Relaxed structures from a DFT study of Ga on Si's site at the Si core of the 90° Shockley partial in SiC (F-43m)

They can include metastable forms and reference structures, such as a clean host or a free molecule. Learned potentials proposed many of the starting structures, and made any amorphous part.

The defect in the dipole's cell (C288GaSi287, net moment 1 μB), relaxed in r2SCAN:
576
Lattice="15.0888 -15.1411 0.0158 16.9147 15.1411 -0.0209 0 0 12.3218" pbc="T T T"
C 8.445 -7.885 0.016
Si 15.608 -7.253 0.006
C 15.646 -5.362 0.006
C 20.928 -5.38 0.006
Si 22.7 -4.784 0.023
Si 6.615 -4.701 0.028
Si 17.433 -4.733 0.003
C 22.753 -2.9 0.024
C 27.844 -2.916 0.007
C 12.195 -2.822 0.001
C 17.538 -2.844 0.001
Si 14.031 -2.199 0.003
C 2.633 -0.306 0.018
C 14.287 -0.313 0.003
Si 6.042 0.378 0.025
C 16.275 2.211 -0.001
C 27.269 2.157 0.004
C 5.878 2.275 -0.002
C 11.068 2.347 -0.004
Si 18.079 2.844 -0.005
Si 29.045 2.829 -0.009
Si 12.824 2.9 0.002
C 18.152 4.733 0.001
C 23.549 4.682 0.028
C 12.866 4.765 0.007
Si 25.353 5.33 0.003
Si 9.345 5.393 -0.009
Si 14.629 5.379 0.003
Si 19.951 5.356 0.004
C 9.341 7.245 -0.001
C 14.635 7.255 0.006
C 19.967 7.252 0.001
Si 11.105 7.855 0.021
Si 16.401 7.888 -0.001
Si 21.758 7.893 0.005
C 11.081 9.716 0.048
C 16.361 9.774 -0.004
C 21.734 9.792 -0.006
Si 12.828 10.356 0.005
Si 18.127 10.41 -0.01
C 18.016 12.301 -0.008
Si 14.47 12.907 -0.019
C 6.591 -2.848 0.098
Si 10.913 0.502 0.14
Si 23.544 2.757 0.064
Si 24.523 -2.323 0.17
C 25.056 -0.5 0.605
Si 8.807 0.507 1.183
C 26.591 -0.493 1.315
C 13.054 -12.935 1.544
Si 14.815 -12.296 1.547
C 14.74 -10.406 1.547
C 20.03 -10.36 1.533
Si 16.506 -9.768 1.547
C 11.133 -7.888 1.546
C 16.492 -7.882 1.545
C 21.776 -7.878 1.539
Si 12.931 -7.254 1.547
Si 18.262 -7.249 1.544
C 12.969 -5.352 1.548
C 18.293 -5.368 1.544
Si 20.067 -4.752 1.546
Si 9.372 -4.669 1.513
Si 14.773 -4.729 1.546
C 20.149 -2.868 1.54
C 14.879 -2.835 1.548
C 9.433 -2.735 1.461
Si 11.34 -2.158 1.532
Si 16.696 -2.204 1.54
C 22.17 -0.381 1.489
C 16.932 -0.317 1.527
Si 18.759 0.312 1.499
Si 30.176 0.312 1.507
C 3.262 2.231 1.53
C 13.646 2.22 1.542
C 18.959 2.2 1.529
C 8.45 2.322 1.473
Si 20.794 2.806 1.533
Si 4.98 2.913 1.521
Si 15.425 2.851 1.541
Si 10.201 2.95 1.53
C 15.494 4.737 1.543
C 20.846 4.709 1.542
C 26.245 4.664 1.538
C 10.22 4.798 1.541
Si 6.695 5.408 1.511
Si 11.99 5.383 1.547
Si 17.275 5.37 1.541
C 17.29 7.26 1.54
C 22.669 7.25 1.548
Si 13.748 7.874 1.547
Si 19.073 7.893 1.538
C 13.713 9.75 1.549
C 19.042 9.788 1.534
Si 15.463 10.396 1.536
Si 20.825 10.433 1.53
C 15.366 12.281 1.525
Si 17.105 12.928 1.522
C 16.892 14.822 1.511
Si 11.132 -9.805 1.55
Si 23.547 -7.29 1.552
Si 7.551 -7.24 1.563
C 23.542 -5.444 1.56
C 7.563 -5.322 1.558
Si 25.292 -4.836 1.626
C 3.829 -2.812 1.551
Si 21.924 -2.271 1.554
Si 26.965 -2.329 1.554
Si 5.629 -2.161 1.565
C 5.336 -0.262 1.609
C 11.752 -0.3 1.592
Si 3.483 0.34 1.559
Si 13.498 0.329 1.56
Si 26.27 2.726 1.55
Si 22.655 5.329 1.566
C 11.989 7.245 1.557
C 25.263 -2.994 1.715
C 24.384 2.107 1.656
Si 23.92 0.233 1.869
C 9.095 -0.278 2.9
Si 8.602 -2.112 3.025
C 29.28 -0.336 3.008
Si 21.339 0.27 3.019
Si 27.403 0.264 2.961
Si 7.576 2.951 3.019
C 7.579 4.804 3.044
C 15.715 -12.926 3.086
Si 17.464 -12.286 3.089
C 12.052 -10.423 3.087
C 17.395 -10.401 3.086
Si 13.835 -9.783 3.086
Si 19.147 -9.756 3.081
C 8.448 -7.895 3.098
C 13.825 -7.887 3.085
C 19.131 -7.885 3.084
Si 15.608 -7.255 3.085
Si 20.895 -7.271 3.081
Si 10.239 -7.236 3.085
C 15.647 -5.365 3.085
C 20.904 -5.414 3.086
C 10.264 -5.307 3.074
Si 22.669 -4.844 3.093
Si 12.085 -4.706 3.089
Si 17.432 -4.734 3.084
Si 6.659 -4.643 3.093
C 22.675 -3.018 3.089
C 27.846 -2.903 3.102
C 12.172 -2.806 3.1
C 17.535 -2.846 3.081
C 6.651 -2.67 3.104
Si 2.871 -2.202 3.081
Si 14.026 -2.192 3.093
Si 19.325 -2.222 3.078
C 2.622 -0.308 3.08
C 14.293 -0.307 3.113
C 19.544 -0.334 3.057
Si 0.823 0.322 3.066
Si 10.864 0.347 3.095
Si 16.102 0.325 3.087
C 11.015 2.238 3.063
C 16.283 2.212 3.079
C 21.657 2.156 3.096
C 27.245 2.162 3.063
C 5.822 2.353 3.068
Si 18.086 2.842 3.074
Si 29.034 2.818 3.058
Si 12.79 2.856 3.078
C 12.846 4.736 3.085
C 18.158 4.735 3.078
C 23.547 4.68 3.128
Si 25.355 5.323 3.087
Si 9.342 5.402 3.075
Si 14.619 5.364 3.083
Si 19.957 5.359 3.082
C 14.629 7.245 3.085
C 9.338 7.254 3.083
C 19.978 7.264 3.079
Si 11.108 7.849 3.103
Si 16.397 7.884 3.08
Si 21.774 7.905 3.083
C 11.09 9.7 3.13
C 16.36 9.771 3.076
C 21.766 9.828 3.074
Si 12.827 10.359 3.094
Si 18.126 10.407 3.071
C 18.026 12.296 3.062
Si 14.464 12.916 3.055
Si 6.01 0.499 3.207
Si 23.533 2.757 3.185
Si 24.356 -2.347 3.267
C 23.843 -0.513 3.731
Si 8.102 0.511 4.248
C 22.303 -0.502 4.404
C 26.734 -0.381 4.546
C 13.039 -12.939 4.62
Si 14.809 -12.301 4.625
C 14.735 -10.41 4.627
C 20.029 -10.362 4.63
Si 11.151 -9.784 4.628
Si 16.503 -9.773 4.626
C 11.144 -7.876 4.623
C 16.489 -7.886 4.626
C 21.777 -7.878 4.622
Si 18.258 -7.252 4.623
Si 23.546 -7.281 4.638
Si 7.548 -7.238 4.636
Si 12.937 -7.249 4.625
C 12.976 -5.353 4.623
C 18.288 -5.374 4.625
C 23.544 -5.427 4.645
C 7.555 -5.308 4.631
Si 20.061 -4.765 4.624
Si 9.368 -4.669 4.623
Si 14.777 -4.729 4.625
C 20.135 -2.892 4.622
C 3.808 -2.832 4.62
C 14.888 -2.84 4.626
C 9.409 -2.737 4.621
Si 21.906 -2.328 4.612
Si 26.958 -2.272 4.631
Si 5.58 -2.154 4.622
Si 16.699 -2.204 4.623
C 16.934 -0.318 4.624
Si 3.416 0.333 4.637
Si 13.433 0.34 4.65
Si 18.739 0.316 4.604
Si 30.153 0.308 4.568
C 3.253 2.229 4.618
C 13.634 2.222 4.623
C 18.946 2.205 4.618
C 8.438 2.321 4.551
Si 15.422 2.848 4.618
Si 20.775 2.82 4.621
Si 26.341 2.804 4.636
Si 4.976 2.911 4.615
Si 10.193 2.903 4.599
C 15.492 4.735 4.622
C 20.839 4.72 4.627
C 26.282 4.706 4.621
C 10.215 4.768 4.61
Si 22.648 5.34 4.648
Si 6.697 5.404 4.594
Si 11.984 5.372 4.627
Si 17.275 5.366 4.619
C 11.987 7.236 4.639
C 17.289 7.256 4.62
C 22.666 7.257 4.629
Si 13.748 7.868 4.627
Si 19.071 7.887 4.619
C 13.716 9.742 4.627
C 19.038 9.78 4.612
Si 15.463 10.396 4.615
Si 20.818 10.42 4.612
C 15.369 12.286 4.601
Si 17.112 12.93 4.599
C 16.889 14.824 4.579
Si 25.301 -4.825 4.684
C 25.276 -2.974 4.739
Si 11.297 -2.158 4.653
C 5.161 -0.286 4.671
C 11.572 -0.27 4.698
C 24.558 2.141 4.741
Si 24.988 0.259 4.953
C 7.819 -0.285 5.961
Si 21.512 0.26 6.049
C 6.527 -2.809 6.148
Si 8.322 -2.145 6.092
C 19.632 -0.338 6.103
C 29.361 -0.34 6.123
Si 27.568 0.263 6.08
C 21.689 2.158 6.138
C 5.874 2.256 6.138
Si 7.585 2.939 6.098
C 7.578 4.793 6.128
Si 9.344 5.39 6.148
C 18.031 12.299 6.144
Si 14.469 12.907 6.141
C 15.71 -12.927 6.168
Si 17.457 -12.284 6.168
C 12.056 -10.416 6.17
C 17.395 -10.396 6.167
Si 13.837 -9.778 6.169
Si 19.146 -9.74 6.161
C 8.448 -7.89 6.174
C 13.825 -7.883 6.167
C 19.137 -7.868 6.164
Si 15.608 -7.253 6.166
Si 20.906 -7.253 6.163
Si 10.243 -7.244 6.164
C 15.646 -5.362 6.167
C 20.928 -5.38 6.168
C 10.278 -5.331 6.15
Si 22.7 -4.785 6.184
Si 6.606 -4.702 6.168
Si 12.093 -4.717 6.163
Si 17.433 -4.733 6.165
C 22.752 -2.9 6.185
C 27.843 -2.917 6.166
C 12.2 -2.823 6.162
C 17.539 -2.844 6.163
Si 2.88 -2.202 6.173
Si 14.034 -2.199 6.165
Si 19.337 -2.22 6.154
C 2.613 -0.31 6.184
C 14.282 -0.314 6.171
Si 0.807 0.32 6.16
Si 16.087 0.324 6.156
Si 6.043 0.36 6.161
C 16.274 2.212 6.161
C 27.269 2.156 6.165
C 11.068 2.345 6.155
Si 18.078 2.844 6.156
Si 23.544 2.756 6.225
Si 29.045 2.829 6.153
Si 12.822 2.899 6.161
C 18.152 4.734 6.162
C 23.55 4.681 6.189
C 12.865 4.764 6.167
Si 25.354 5.327 6.163
Si 14.629 5.379 6.164
Si 19.95 5.356 6.166
C 9.34 7.243 6.159
C 14.636 7.255 6.167
C 19.967 7.253 6.162
Si 11.104 7.853 6.18
Si 16.401 7.889 6.161
Si 21.758 7.888 6.167
C 11.081 9.715 6.208
C 16.363 9.775 6.156
C 21.733 9.788 6.155
Si 12.827 10.356 6.166
Si 18.13 10.409 6.153
Si 24.523 -2.323 6.331
Si 10.906 0.5 6.297
C 25.056 -0.5 6.766
Si 8.797 0.514 7.317
C 26.591 -0.494 7.476
C 9.428 -2.728 7.606
C 8.449 2.325 7.623
C 13.053 -12.936 7.705
Si 14.814 -12.295 7.708
C 14.739 -10.406 7.708
C 20.032 -10.365 7.69
Si 11.132 -9.805 7.712
Si 16.505 -9.768 7.706
C 11.132 -7.888 7.707
C 16.492 -7.882 7.705
C 21.777 -7.882 7.7
Si 12.931 -7.254 7.708
Si 23.547 -7.291 7.711
Si 7.55 -7.237 7.714
Si 18.262 -7.249 7.705
C 12.969 -5.353 7.709
C 18.293 -5.368 7.705
C 23.542 -5.445 7.72
C 7.56 -5.316 7.697
Si 20.067 -4.752 7.707
Si 9.371 -4.666 7.667
Si 14.773 -4.73 7.708
C 20.15 -2.868 7.701
C 3.831 -2.813 7.717
C 14.88 -2.836 7.71
Si 21.924 -2.271 7.715
Si 26.965 -2.329 7.715
Si 5.632 -2.171 7.722
Si 11.334 -2.161 7.687
Si 16.696 -2.204 7.702
C 22.171 -0.381 7.65
C 16.932 -0.318 7.689
Si 3.463 0.342 7.715
Si 13.487 0.33 7.726
Si 18.759 0.312 7.66
Si 30.174 0.311 7.67
C 3.264 2.231 7.692
C 13.641 2.22 7.705
C 18.958 2.199 7.69
Si 26.27 2.726 7.712
Si 20.794 2.806 7.694
Si 4.984 2.909 7.662
Si 15.423 2.851 7.703
Si 10.2 2.952 7.683
C 15.493 4.737 7.704
C 20.846 4.709 7.703
C 26.245 4.664 7.699
C 10.219 4.798 7.7
Si 22.654 5.33 7.728
Si 6.698 5.404 7.669
Si 11.989 5.383 7.706
Si 17.275 5.369 7.702
C 11.988 7.244 7.718
C 17.29 7.259 7.702
C 22.669 7.251 7.71
Si 13.748 7.874 7.708
Si 19.073 7.892 7.702
C 13.712 9.75 7.709
C 19.041 9.787 7.696
Si 15.462 10.395 7.696
Si 20.825 10.431 7.698
C 15.365 12.281 7.68
Si 17.104 12.928 7.681
C 16.887 14.822 7.675
Si 25.292 -4.837 7.786
C 5.334 -0.27 7.754
C 11.728 -0.299 7.759
C 24.384 2.107 7.817
C 25.262 -2.994 7.876
Si 23.92 0.233 8.03
C 9.018 -0.269 9.07
Si 27.402 0.264 9.123
C 15.716 -12.925 9.246
Si 17.462 -12.277 9.248
C 12.052 -10.423 9.248
C 17.395 -10.396 9.244
Si 13.835 -9.782 9.247
Si 19.149 -9.758 9.241
C 13.825 -7.887 9.247
C 19.133 -7.887 9.244
Si 15.608 -7.255 9.246
Si 20.896 -7.272 9.242
Si 10.237 -7.232 9.244
C 15.647 -5.365 9.246
C 20.904 -5.415 9.247
C 10.26 -5.304 9.232
Si 12.081 -4.706 9.248
Si 17.432 -4.734 9.245
Si 6.668 -4.636 9.239
C 17.535 -2.847 9.242
C 6.724 -2.713 9.157
Si 19.326 -2.222 9.239
Si 8.577 -2.135 9.17
C 2.627 -0.305 9.245
C 19.545 -0.335 9.218
C 29.278 -0.336 9.17
Si 0.823 0.323 9.228
Si 16.1 0.324 9.247
Si 21.34 0.27 9.18
C 11.006 2.243 9.224
C 16.281 2.211 9.24
C 27.245 2.162 9.224
C 5.839 2.351 9.215
Si 18.085 2.842 9.235
Si 29.033 2.819 9.22
Si 12.788 2.858 9.239
Si 7.589 2.952 9.169
C 12.843 4.736 9.246
C 18.158 4.735 9.239
C 7.582 4.801 9.207
Si 25.353 5.327 9.247
Si 9.344 5.403 9.235
Si 14.618 5.364 9.244
Si 19.957 5.36 9.243
C 14.627 7.244 9.246
C 9.338 7.254 9.244
C 19.978 7.264 9.24
Si 16.396 7.882 9.242
Si 21.774 7.912 9.246
C 16.357 9.769 9.236
C 21.767 9.834 9.236
Si 18.123 10.407 9.235
C 18.011 12.297 9.214
Si 14.464 12.916 9.215
C 8.444 -7.887 9.256
Si 22.67 -4.844 9.253
C 22.676 -3.019 9.251
C 27.847 -2.903 9.262
C 12.165 -2.806 9.258
Si 2.86 -2.21 9.259
Si 14.022 -2.194 9.253
C 14.288 -0.308 9.273
Si 10.844 0.36 9.26
Si 5.934 0.515 9.324
C 21.657 2.157 9.257
Si 23.533 2.758 9.346
C 23.546 4.681 9.289
Si 11.108 7.849 9.263
C 11.09 9.7 9.29
Si 12.827 10.359 9.255
Si 24.357 -2.347 9.428
C 23.844 -0.513 9.892
Si 8.156 0.518 10.498
C 22.304 -0.501 10.565
C 26.733 -0.381 10.708
Si 30.154 0.309 10.729
C 8.432 2.322 10.722
C 16.89 14.825 10.741
C 13.04 -12.938 10.781
Si 14.809 -12.3 10.786
C 14.736 -10.409 10.788
C 20.034 -10.364 10.788
Si 11.15 -9.782 10.789
Si 16.503 -9.771 10.787
C 11.142 -7.874 10.783
C 16.489 -7.885 10.787
C 21.779 -7.878 10.783
Si 18.259 -7.253 10.784
Si 23.548 -7.28 10.8
Si 7.545 -7.23 10.797
Si 12.936 -7.249 10.786
C 12.974 -5.352 10.783
C 18.288 -5.375 10.785
C 23.544 -5.427 10.806
C 7.553 -5.304 10.793
Si 20.061 -4.765 10.785
Si 25.301 -4.825 10.845
Si 9.363 -4.666 10.785
Si 14.776 -4.73 10.785
C 3.714 -2.854 10.785
C 20.136 -2.892 10.782
C 14.885 -2.84 10.786
C 9.4 -2.733 10.78
Si 21.907 -2.328 10.773
Si 26.959 -2.272 10.792
Ga 5.608 -2.177 10.781
Si 11.287 -2.161 10.812
Si 16.698 -2.204 10.783
C 16.935 -0.318 10.782
C 5.193 -0.187 10.826
Si 13.431 0.341 10.808
Si 18.74 0.316 10.764
Si 3.421 0.366 10.792
C 13.631 2.222 10.783
C 18.947 2.205 10.778
C 3.25 2.25 10.776
Si 15.421 2.847 10.779
Si 20.775 2.821 10.782
Si 26.34 2.806 10.797
Si 4.984 2.91 10.788
Si 10.198 2.91 10.766
C 15.49 4.733 10.783
C 20.839 4.72 10.788
C 26.281 4.709 10.782
C 10.213 4.77 10.773
Si 22.648 5.343 10.809
Si 6.7 5.405 10.757
Si 11.985 5.373 10.789
Si 17.273 5.364 10.78
C 11.986 7.237 10.8
C 17.286 7.251 10.781
C 22.666 7.259 10.79
Si 13.748 7.868 10.788
Si 19.067 7.884 10.78
C 13.715 9.742 10.788
C 19.029 9.768 10.773
Si 15.462 10.396 10.776
Si 20.806 10.435 10.774
C 15.366 12.286 10.761
Si 17.109 12.929 10.76
C 25.277 -2.974 10.901
C 11.558 -0.269 10.853
C 24.558 2.141 10.901
Si 24.988 0.259 11.114
C 7.814 -0.291 12.153
Si 21.512 0.261 12.209
Si 27.568 0.263 12.241
C 15.711 -12.925 12.328
Si 17.457 -12.278 12.332
C 12.056 -10.415 12.33
C 17.395 -10.392 12.329
Si 13.837 -9.778 12.33
Si 19.148 -9.741 12.323
C 13.825 -7.883 12.328
C 19.138 -7.868 12.324
Si 20.907 -7.252 12.324
Si 10.242 -7.242 12.325
C 10.275 -5.33 12.313
Si 12.09 -4.716 12.323
Si 2.869 -2.208 12.319
Si 8.322 -2.163 12.279
Si 19.337 -2.22 12.314
C 19.632 -0.337 12.264
C 29.361 -0.34 12.284
Si 0.817 0.323 12.317
Si 16.089 0.324 12.313
C 21.689 2.158 12.298
Si 7.584 2.948 12.281
C 7.581 4.798 12.293
